First-principles data

Within r²SCAN, interstitial Be at the threading edge (a-type) dislocation in hexagonal aluminum nitride [P6_3mc] (Burgers vector 1/3⟨11-20⟩, line along [0001], glide plane (1-100), core structure: 4 ring, one defect per 10.0 Å of line) is found to have a distance from Be to its nearest atom (in the bulk, charge +2) of 1.66 Å and a Löwdin charge of Be (in the bulk, charge +2) of 1.62 e.